Simulation summary

At the TM level, a slab model of the (001) surface of AgIrMoW (~10 Å thick, indexed on the ordered crystal's axes) shows a mean density of states in a window of roughly ±0.2 eV centred on EF of 0.984 states/eV per atom.
At the HISS level, the (100) surface plane of monoclinic GaLa4Sb [C2/c] (film thickness 4.1 Å) shows a mean density of states in a window of roughly ±0.2 eV centred on EF of 1.254 states/eV per atom.
According to DFT (PBEsol), the (100) surface plane of tetragonal WZr2Si2 [P4/mbm] (film thickness 10.0 Å) has a mean density of states in a window of roughly ±0.2 eV centred on EF of 0.794 states/eV per atom.
At the HSE12s level, the (001) surface of Fe2Ni5 [C2/c] (12.7 Å film) shows a mean density of states in a window of roughly ±0.2 eV centred on EF of 0.210 states/eV per atom, a spin polarization around the Fermi energy of -6.86 % and a largest local magnetic moment (spin contribution) of 3.555 μ_B.
According to hybrid DFT (HSE06), the (100) surface plane of orthorhombic AlNiRhY2 [Imm2] (film thickness 4.1 Å) (remark: doubtful) has a mean density of states in a window of roughly ±0.2 eV centred on EF of 0.539 states/eV per atom.
According to DFT (PBEsol), the (010) surface of InGa2N2As [Imm2] (7.3 Å film) has a mean density of states in a window of roughly ±0.2 eV centred on EF of 0.201 states/eV per atom.
According to hybrid DFT (HSE06), the (001) surface of Ti8AlSb2 [C2/m] (12.7 Å film) has a mean density of states in a window of roughly ±0.2 eV centred on EF of 0.672 states/eV per atom.
At the DFT (r2SCAN) level, the (11-20) surface plane of hcp Sn [P6_3/mmc] (film thickness 10.1 Å) (remark: doubtful) shows a mean density of states in a window of roughly ±0.2 eV centred on EF of 0.544 states/eV per atom.
At the rev-vdW-DF2 level, the (100) surface of Ca4Pd2N [I4/mmm] (9.3 Å film) (remark: doubtful: the k-mesh, or the interpolation on it, may be too coarse) shows a mean density of states in a window of roughly ±0.2 eV centred on EF of 0.364 states/eV per atom.
At the DFT (PBEsol) level, the (100) surface plane of orthorhombic CuCaP2 [Cmcm] (film thickness 10.2 Å) shows a mean density of states in a window of roughly ±0.2 eV centred on EF of 0.347 states/eV per atom.
According to HSEsol, the (100) surface plane of monoclinic Al6Ti [C2/m] (film thickness 9.5 Å) has a mean density of states in a window of roughly ±0.2 eV centred on EF of 0.430 states/eV per atom.
At the r2SCAN+rVV10 level, the (100) surface plane of tetragonal PdCo2Ti2 [P4/mbm] (film thickness 6.7 Å) shows a mean density of states in a window of roughly ±0.2 eV centred on EF of 0.887 states/eV per atom.